First-principles data

We ran r2SCAN meta-GGA on B$_{2}$C$_{2}$LiSc [P-6m2] and found that its density is 3.23 g/cc, its atomisation energy per atom is 6.05 eV atom⁻¹ and its D(E$_{F}$) is 0.179 per eV per atom.

When BaMgSnSe4 [I-4] is calculated with HSE06 hybrid DFT, the calculated E$_{g}$ (direct) is 2.73 eV.